Calculated properties

r²SCAN-L predicts that AgCdInS<sub>3</sub> [Cm] has a mean shielding of ¹¹³Cd of 3172 ppm and a spread of ¹¹³Cd's shielding between its sites of 0 ppm.